According to vdW-DF3-opt1, AsPTe3 (space group C2/m, #12) (remark: doubtful: the cell and its end members may not have kept one structure) has a ΔH_mix relative to As2Te3 (R-3m) and P2Te3 (R-3m) of 6.591 meV atom⁻¹.
According to PBEsol+D3(BJ), As3PTe6 (space group Cm, #8) (remark: doubtful: it includes the strain energy of another functional's geometry) has a ΔH_mix relative to As2Te3 (R-3m) and P2Te3 (R-3m) of 14.39 meV atom⁻¹.